Computed values

[r²SCAN] MnNi3S4 (P-43m), -2.25% biaxial strain in the (110) plane: density of electronic states g(E) within roughly 0.2 eV on either side of the Fermi level = 0.540 states/eV per atom, total energy per atom referenced to zero strain = 6.951 meV/atom, average in-plane normal stress (+ tensile, − compressive) = -2.970 GPa